First-principles data

double perovskite Ba2ScTaO6 | r2SCAN+D3(BJ)-ATM | average volume per atom: 14 Å3/atom
Zn2PtO4 in Cmmm | rMS-RPBEl | average volume per atom: 12 Å3/atom
La4O4TeS in Cmmm | r2SCAN+D4 | average volume per atom: 21 Å3/atom
Pd10MgZn in C2/m | r2SCAN meta-GGA | average volume per atom: 15 Å3/atom